Task: estimate the DSH result for In_Hg in Mg2Cd3HgTe6 (#156) (1 in every 4 substituted).
Answer: calculated gap between filled and empty levels 0.000 eV

Q: What does PBEsol+DMFT give for Br_Te (4-fold site) in Cr4VTe8 (#164) (1 in every 16 substituted)?
A: The largest lasting moment of a d shell in the paramagnet is 3.458 μB and the largest instantaneous moment of a d shell is 3.694 μB.